crystal  case  theory  remark  log10(R_Cu(111)/R_SiOCH) for uptake at 250 °C  log10(R_Cu(111)/R_SiOCH) for uptake at 350 °C
bare Cu(111) versus methylated amorphous SiO2 (a model of SiOCH), with 2.8 Si-CH3 and 1.4 OH per nm²  initial uptake of bis(ethylcyclopentadienyl)ruthenium after the inhibitor pyrrole (100 Pa; a full layer wherever it stays), precursor pressure at the surface 10 Pa  transition-state theory on r2SCAN+rVV10 (no better than guessing on published processes)  this method missed its lab check on sticking probabilities; first steps on ideal surfaces, not a film's selectivity; one patch of a glass that a learned potential made; the slab may have a lower form; this approach missed its lab check on selectivity; uptake on Cu(111) is rough; uptake on SiOCH may be too high  5.4  3.8